Computed values

Task: estimate the PBEsol ΔSCF on r2SCAN+rVV10 geometries result for a Ta atom (in C8H24N4Ta; bonded to 4 N, and to O of the surface) of the adsorbed product of the step O-H* + Ta(NMe2)5 → O-Ta(NMe2)4* + HNMe2 on In2O3(111) (bixbyite, hydroxylated, bridging OH: 3.4 nm⁻²) (adsorption density 0.56 nm⁻²) (remark: its lab check passed, but had no case like this; its calibration, in a metal, may not carry over; the product may have lower forms; less sure for a transition metal in a compound).
Answer: binding energy Eb of the tantalum 4f7/2 level with respect to the vacuum level of the surface without adsorbates (calibrated to one measured line) 28.87 eV

Q: What does r2SCAN ΔSCF on r2SCAN+rVV10 geometries give for a surface Ta atom (bonded to 10 Ta, and to B of the adsorbate; level with the adsorbate-free surface's top heavy atom; Ta-Ta 2.73 to 3.39 Å, Ta-adsorbate B 2.26 Å) beside reacted BCl3 (split into BCl (on Ta) and 2 × Cl (on Ta)) on clean Ta(110) (adsorption density 0.81 nm⁻²) (remark: its lab check passed, but had no case like this; other products may be lower)?
A: The BE(Ta 4f7/2) relative to the Fermi edge with single-line experimental calibration is 21.65 eV, the Ta 4f7/2 chemical shift referenced to the substrate's own Ta 4f7/2 line is 0.09 eV, the initial-state contribution to the Ta 4f7/2 core-level shift relative to the substrate peak is 0.10 eV and the final-state term of ΔEB(Ta 4f7/2) relative to the substrate peak is -0.01 eV.

Task: estimate the r2SCAN ΔSCF on r2SCAN+rVV10 geometries result for a surface Ta atom (bonded to 3 N, and to F and Mo of the adsorbate; 0.1 Å above the adsorbate-free surface's top heavy atom) beside reacted MoF6 (split into F4Mo (on Ta) and 2 × F (on Ta)) on bare θ-TaN(0001), ending in Ta (coverage 1.12 per nm²) (remark: its lab check passed, but had no case like this; the surface is metastable, as it has a lower form; its calibration, in a metal, may not carry over; other products may be lower).
Answer: BE(Ta 4f7/2) relative to the Fermi edge with single-line experimental calibration 22.94 eV

Q: What does r2SCAN ΔSCF on r2SCAN+rVV10 geometries give for a Ta atom (in Cl4Ta; bonded to 4 Cl, and to N of the surface) of the adsorbed product of the step TaCl5 → TaCl4* + Cl* on bare TiN(100) (coverage 0.86 per nm²) (remark: its lab check passed, but had no case like this; its calibration, in a metal, may not carry over; the product may have lower forms; less sure for a transition metal in a compound)?
A: The BE(Ta 4f7/2) relative to the Fermi edge with single-line experimental calibration is 23.90 eV.

Q: What does r2SCAN ΔSCF on r2SCAN+rVV10 geometries give for a Ta atom (bonded to 5 N) of intact adsorbed Ta(NMe2)5 on bare NiSi(010), in the setting Pnma, whose b is the shortest axis (coverage 0.44 per nm²) (remark: its lab check passed, but had no case like this; the thin slab distorts; the surface is metastable, as it has a lower form; its calibration, in a metal, may not carry over; at best metastable, as a reacted form is lower; less sure for a transition metal in a compound)?
A: The BE(Ta 4f7/2) relative to the Fermi edge with single-line experimental calibration is 25.15 eV.

Task: estimate the HSE06 ΔSCF on r2SCAN+rVV10 geometries result for a Ta atom (in Cl4Ta; bonded to 4 Cl, and to 2 O of the surface) of reacted TaCl5 (split into Cl4Ta (on Ga and O) and Cl (on Ga)) on bare β-Ga2O3(010) (coverage 0.73 per nm²) (remark: its lab check passed, but had no case like this; the surface is metastable, as it has a lower form; its calibration, in a metal, may not carry over; other products may be lower; less sure, as electrons probably drifted into a level that the hole pulls down; less sure for a transition metal in a compound).
Answer: binding energy Eb of the tantalum 4f7/2 level with respect to the vacuum level of the surface without adsorbates (calibrated to one measured line) 32.54 eV